Computed values

With DFT-r2SCAN, we obtain for RuRh (P4/mmm) an average volume per atom of 13.7 Å^3/atom.

Calculations on Rb4I3BrF4 (Amm2) (+1% [001] uniaxial strain) with CAM-B3LYP yield a calculated electronic band gap of 5.54 eV.

Calculations on Ir5Pt3 (P4/mmm) (under 7.5 GPa) with DFT-r2SCAN yield an electronic density of states near the Fermi level (within about 0.2 eV) of 1.177 states/eV per atom.

With vdW-DF3-opt1, we obtain for BaMgAsBr (P4/nmm) (+2% (110) biaxial strain) a lowest Γ-point phonon frequency excluding acoustic modes (imaginary reported as negative) of 40.25 cm^-1.